First-principles data

r2SCAN gives RbSrCl2Br in P4/mbm a formation enthalpy of -2.5 eV/atom.
vdW-DF gives Pt1 Sc2 Sn1 in P4/mmm (remark: doubtful: it includes the strain energy of another functional's geometry) a formation enthalpy of -0.9 eV/atom.
SevenNet-l3i5+D3(BJ) (machine-learned potential) gives Hg2Ge2P3As in C2 a formation enthalpy of 0.1 eV/atom.
SevenNet-l3i5 (machine-learned potential) predicts that Ta4Al5 in I4/mmm has a formation enthalpy of -0.3 eV/atom.